Computed values

formula, space group, case, theory, result
Y2Ga3Ge4, "C2/m, monoclinic", treated as non-magnetic, DFT-r2SCAN, density 6.20 g/cm³; cohesive energy 4.06 eV/atom; states at Fermi level 0.195 per eV per atom
RuSiO4, C2, -, DFT-r2SCAN, density 4.64 g/cm³; energy above competing phases 64 meV/atom; cohesive energy 5.76 eV/atom; states at Fermi level 0.19 per eV per atom